Computed values

PBE+D3 gives Cl(O) (site 1 of 2) in GaAlO3 [R32] (1 in 24) (remark: doubtful: it includes the strain energy of another functional's geometry) a substitution energy of 6.52 eV.

GGA-PBEsol gives a neutral N-on-C antisite in Zr2CN [P4/mmm] (32-atom cell, from the pure elements) a defect formation energy of -1.86 eV.